Calculated properties

bare (110) face of tungsten, tetrakis(dimethylamido)hafnium adsorbed on a full inhibitor layer of phenylphosphonic acid (bound by PhPO3H2 → PC6H6O3* + ½ H2; 2.0 per nm²), 1.48 nm² cell, gas at 10 Pa by transition-state theory on r2SCAN+rVV10 (remark: not checked against measurements; with estimated vibrations) => log10 of the equilibrium fractional coverage by the intact molecule at 250 °C, ignoring reactions -6.2
non-crystalline HfO2 with 6.7 surface OH groups per square nanometer, 1-octanethiol adsorbed, 2.39 nm² cell, gas at 10 Pa by transition-state theory on optB88-vdW//r2SCAN+rVV10 (remark: not checked against measurements; one patch of a glass that a learned potential made) => log10 of the equilibrium fractional coverage by the intact molecule at 250 °C, ignoring reactions -0.4